Crystal & Space group & Functional & Result \\
\hline
Ba3V2O8 & R-3m & PBE0 & highest Γ-point phonon frequency including LO-TO splitting 962 1/cm \\
BaCu₂GeS₄ & P3₁21 & r2SCAN+D3 & enthalpy of formation -0.97 eV atom⁻¹ \\